{"formula": "diamond cubic Si", "sg": "Fd-3m", "case": "N on Si's site, charge 0, C3v symmetry, local vibrational mode: the only one, 2-fold degenerate", "xc": "r2SCAN", "harmonic vibrational frequency [1/cm]": 656, "harmonic vibrational frequency (64-site supercell, single k-point) [1/cm]": 649, "harmonic vibrational frequency with the defect's ¹⁴N replaced by ¹⁵N [1/cm]": 639}
{"formula": "SiO2(101) (α-cristobalite, 4.9 single silanols/nm²)", "case": "band of the Hf-N stretch of N bonded to two C and Hf (mixed with the rock of CH3 bonded to C; skeletal bend at N bonded to two C and Hf; the highest in wavenumber of 3 such; one mode per cell) at the reacting site after the step O-H* + Hf(NEtMe)4 → O-Hf(NEtMe)3* + HNEtMe, lateral cell size 1.6 nm²", "xc": "rev-vdW-DF2", "remark": "such values missed their lab check in r2SCAN+rVV10; the product may have lower forms", "harmonic frequency [1/cm]": 562}
{"formula": "hydroxylated monoclinic HfO2(-111), with 2.3 terminal OH and 2.3 bridging OH per nm²", "case": "loss peak (mostly the O-H stretch of hydrogen-bonded OH bonded to two Hf) in the infrared difference spectrum (after less before, reacting groups only, field normal to the surface, 20 cm-1 line width) of the step O-H* + O-HfCl3* → (O)2HfCl2* + HCl (earlier: HfCl4 binds at O-H and loses Cl as HCl), 1.3 nm² cell", "xc": "r2SCAN+rVV10", "remark": "such values missed their lab check in r2SCAN+rVV10; the product may have lower forms", "harmonic frequency [1/cm]": 3056}
{"formula": "4H-silicon carbide", "case": "complex of an interstitial O atom and an interstitial N atom, 4H polytype, charge -1, Cs symmetry, local vibrational mode: the 2nd highest of 5", "xc": "PBEsol at r2SCAN's lattice", "harmonic vibrational frequency [1/cm]": 1053}
{"formula": "β-Si3N4(0001) (NH2: 6.0 nm⁻², NH: 6.0 nm⁻²)", "case": "band of the antisymmetric N-C stretch of CH3 bonded to N (mixed with the rock of CH3 bonded to N; one mode per cell) at the reacting site after the step N-H* + HfCp(NMe2)3 → N-Hf(C5H5)(NMe2)2* + HNMe2, lateral cell size 1.5 nm²", "xc": "PBEsol", "remark": "such values missed their lab check in r2SCAN+rVV10; the product may have lower forms", "harmonic frequency [1/cm]": 1164}
{"formula": "clean Ru(0001)", "case": "band of the symmetric Ru-N stretch of NH bonded to N and two Ru (mixed with the skeletal bend at NH bonded to N and two Ru; skeletal bend at Ru bonded to N and 9 Ru; one mode per cell) at the reacting site after the step N2H4 → NHNH2* + H* (N2H4 dissociates at a bond to H), lateral cell size 1.0 nm²", "xc": "PBEsol", "remark": "such values missed their lab check in r2SCAN+rVV10; the product may have lower forms", "harmonic frequency [1/cm]": 510}
{"formula": "bare α-Al2O3(0001) slab", "case": "gain peak (mostly the antisymmetric deformation of CH3 bonded to Si; the lower in wavenumber of 2 such) in the infrared difference spectrum (after less before, reacting groups only, field normal to the surface, 20 cm-1 line width) of the step SiMe3(NMe2) → SiMe3* + NMe2*, lateral cell size 1.4 nm²", "xc": "r2SCAN+rVV10", "remark": "such values missed their lab check in r2SCAN+rVV10; the product may have lower forms", "harmonic frequency [1/cm]": 1431}
{"formula": "Si0.5Ge0.5(100)-(2×1) with the single dangling bond of every dimer atom passivated by H", "case": "band of the bend of SiH bonded to two Ge and Si (2 modes per cell) at the reacting site after the step Si-H* + Hf(NMe2)4 → Si-Hf(NMe2)3* + HNMe2, lateral cell size 1.2 nm²", "xc": "r2SCAN+rVV10", "remark": "one random arrangement of the alloy; the product may have lower forms", "intensity-weighted ⟨ν̃_harm⟩ [1/cm]": 627, "ω_harm (D in place of H) [1/cm]": 465}
{"formula": "w-aluminum nitride", "case": "complex of an interstitial H atom and substitutional Li on the Al site, charge 0, Cs but nearly C3v symmetry, local vibrational mode: the only one, mainly a stretch of N-H", "xc": "RPBE at r2SCAN's lattice", "harmonic vibrational frequency [1/cm]": 3506}
{"formula": "Ge(100)-(2×1) with the dangling bond of each dimer atom saturated by H", "case": "band of the umbrella of CH3 bonded to N (3 modes per cell) at the reacting site after the step Ge-H* + Hf(NEtMe)4 → Ge-Hf(NEtMe)3* + HNEtMe, lateral cell size 1.3 nm²", "xc": "PBEsol", "remark": "the product may have lower forms", "intensity-weighted ⟨ν̃_harm⟩ [1/cm]": 1378}
{"formula": "wurtzite gallium(III) nitride", "case": "substitutional Si on the N site, charge -1, C3v symmetry, local vibrational mode: the 2nd highest of 2, in a phonon gap", "xc": "RPBE at r2SCAN's lattice", "remark": "its lab check passed, but had no case like this", "harmonic vibrational frequency [1/cm]": 508}
{"formula": "gaseous OsOF2⁺", "case": "doublet, cation of: difluorooxoosmium", "xc": "ωB97X-D3(BJ)", "ω_1 (harmonic, 6 modes in ascending order) [1/cm]": 177, "ω_2 (harmonic, 6 modes in ascending order) [1/cm]": 178, "ω_3 (harmonic, 6 modes in ascending order) [1/cm]": 217, "ω_4 (harmonic, 6 modes in ascending order) [1/cm]": 788, "ω_5 (harmonic, 6 modes in ascending order) [1/cm]": 792, "ω_6 (harmonic, 6 modes in ascending order) [1/cm]": 1200}